Computed values

1. GaInAsSb (No. 160), constrained to the InGaPSb lattice: PBE+D3 density of states within about 0.2 eV of the Fermi energy 0.107 states/eV per atom
2. cubic perovskite barium iridate: GGA-PBEsol density of states within about 0.2 eV of the Fermi energy 0.847 states/eV per atom
3. WMoN2Br2 (P-6m2), on the lattice of WMoN2Cl2: vdW-DF-cx density of states within about 0.2 eV of the Fermi energy 0.620 states/eV per atom
4. WSnYbO6 (No. 99): r²SCAN (remark: doubtful) density of states within about 0.2 eV of the Fermi energy 0.048 states/eV per atom
5. VHf2CN2 (No. 164): r²SCAN (remark: doubtful) density of states within about 0.2 eV of the Fermi energy 0.426 states/eV per atom
6. CrNbCN (No. 156), constrained to the NbMoCN lattice: GGA-PBE (remark: doubtful) density of states within about 0.2 eV of the Fermi energy 0.523 states/eV per atom, Fermi velocity averaged over the Fermi surface 2.226 10⁵ m/s
7. Co5NbTa2Ti2 (No. 123), under biaxial strain of -3% in the (110) plane: vdW-DF density of states within about 0.2 eV of the Fermi energy 1.342 states/eV per atom, avg. in-plane stress (+ = tension) -6.063 GPa
8. Cu2Ba2PSb (No. 187), under biaxial strain of +3% in the (0001) plane: PBE+D4 (remark: doubtful) density of states within about 0.2 eV of the Fermi energy 0.141 states/eV per atom
9. Cr2OTeBr2 (Pmm2): rev-vdW-DF2 density of states within about 0.2 eV of the Fermi energy 0.593 states/eV per atom, spin polarization near the Fermi level 89.47 %, maximum local spin moment 3.523 μB
10. Cd5SeTe4 (No. 139), under uniaxial strain of +2% in the [110] direction: DFT-LDA density of states within about 0.2 eV of the Fermi energy 0.451 states/eV per atom
11. CuCa2O2Br2, 2D sheet: GGA-PBE density of states within about 0.2 eV of the Fermi energy 0.125 states/eV per atom
12. Ni2Pd3PtSi3 (No. 38), under uniaxial strain of +2% in the [001] direction: WC density of states within about 0.2 eV of the Fermi energy 0.208 states/eV per atom
13. Nb2TaCO2 (No. 8), under uniaxial strain of +1.5% in the [010] direction: GGA-PBE density of states within about 0.2 eV of the Fermi energy 0.523 states/eV per atom, energy difference ΔE with respect to the unstrained lattice 2.435 meV/atom, uniaxial stress (tension positive) 4.776 GPa
14. lithium osmate (No. 167), under biaxial strain of +1.5% in the (0001) plane: GGA-PBEsol density of states within about 0.2 eV of the Fermi energy 0.522 states/eV per atom, energy difference ΔE with respect to the unstrained lattice 3.713 meV/atom, avg. in-plane stress (+ = tension) 4.184 GPa
15. NiMnP (No. 189), under biaxial strain of +3% in the (0001) plane: DFT-LDA density of states within about 0.2 eV of the Fermi energy 0.705 states/eV per atom, spin polarization near the Fermi level -64.59 %, maximum local spin moment 2.094 μB, energy difference ΔE with respect to the unstrained lattice 17.48 meV/atom, avg. in-plane stress (+ = tension) 8.461 GPa
16. V2CSi (No. 166): r²SCAN density of states within about 0.2 eV of the Fermi energy 0.911 states/eV per atom, Fermi velocity averaged over the Fermi surface 2.921 10⁵ m/s